Calculated properties

A Cl atom (bonded to Hf; accepting an H bond from N; one of 2 alike) of intact adsorbed HfCl4 on GaN(10-10), with one NH2 on each top Ga and one H on each top N (coverage 1.01 per nm²) was studied in PBEsol ΔSCF on r2SCAN+rVV10 geometries (remark: its lab check passed, but had no case like this), where its E_B(Cl 2p3/2) (adsorbate-free surface E_vac = 0, calibrated to one experimental line) equals 202.76 eV.
Within r2SCAN meta-GGA, a Zn atom (bonded to 3 O; to 4 O without the defect; 3.78 Å from the defect) at an O vacancy (charge 0; the missing O was bonded to 1 In and 3 Zn; nearest metals Zn at 1.7 Å, Zn at 1.7 Å, Zn at 1.7 Å, In at 2.5 Å and In at 3.4 Å) in amorphous ternary oxide containing indium and zinc in a mole ratio of 1 to 5 (remark: such values missed their lab check; a learned potential made the glass) is found to have a ⁶⁷Zn C_Q of 55.0 MHz and an asymmetry parameter of the nuclear quadrupole interaction of 0.14.
a free-standing (001) film of 6 cation layers cut from polar orthorhombic (Pca21) Hf0.5Zr0.5O2 (polar axis c, Hf and Zr in alternate planes, with 1 H2O taken up on each face per 26 Å² cell, faces named by its polarization as cut) was studied in LDA on r2SCAN+rVV10 geometries (remark: not checked against measurements; the film left that phase as it relaxed, and what it became depends on the search; sensitive to the arrangement of H), where its difference in vacuum energy level, positively poled face minus negatively poled face equals -0.41 eV.
Within DD-RSH-CAM, sulfur-site nitrogen (N_S) in ordered GeSe0.75S0.25 (P-1, no. 2) (alloy with ordered site occupancies) (remark: a lower state may be missing; a further charge may be stable; this method missed its lab check) is found to have a max. stable charge state q of 0.00 e and a minimum stable charge q_min of -1 e.
A surface Cu atom (bonded to O, and to Zn of the adsorbate; 1.2 Å below the adsorbate-free surface's top heavy atom) beside reacted ZnEt2 (split into C2H5Zn (on Cu and O) and C2H5O (with O from the slab, with no bond to the surface)) on clean (111)-oriented Cu2O surface (at a coverage of 0.81/nm²) was studied in PBEsol ΔSCF on r2SCAN+rVV10 geometries (remark: its lab check passed, but had no case like this; another termination may be more stable; the surface is metastable, as it has a lower form; includes a rearrangement of the slab; its calibration, in a metal, may not carry over; other products may be lower; less sure for a transition metal in a compound), where its E_B(Cu 2p3/2) (adsorbate-free surface E_vac = 0, calibrated to one experimental line) equals 937.85 eV.
Within PBEsol on rescaled r2SCAN geometries, the hydrogen interstitial (H_i) in CoSi2 (cobalt disilicide) (Fm-3m, no. 225) (H at its most stable position, relative to H2 gas) (remark: not checked against measurements) is found to have an energy of solution ΔE_sol (ZPE not included) of 0.67 eV and a solution energy including r2SCAN zero-point energy of 0.75 eV.
Within r2SCAN on HSE06 geometries, indium-site titanium complexed with the oxygen self-interstitial (Ti_In–O_i) in bixbyite indium sesquioxide (Ia-3, no. 206) (charge +2, spin 1/2, on the In site with 6 O at a mean 2.19 Å, about C1 symmetry, nucleus: In with 6 O at 2.13 to 2.24 Å, 4.94 Å from the atom with the most spin) (remark: the isotropic part lacks core polarization) is found to have an A_iso(¹¹⁵In) of -11.6 MHz and an anisotropic ¹¹⁵In hyperfine interaction constant b (A∥ = a + 2b) of 0.68 MHz.
A Zn atom (bonded to 4 O at 1.92 to 2.11 Å) in amorphous ternary oxide containing indium and zinc in a mole ratio of 1 to 1 (defect-free, melt-quenched sample 7) was studied in LAK on r2SCAN geometries (remark: such values missed their lab check; a learned potential made the glass), where its ⁶⁷Zn C_Q equals 25.0 MHz.